{"compound": "CsLuFeS3", "space_group": "Cmcm", "method": "r²SCAN+rVV10", "magnetization M [μB per atom]": 0.0}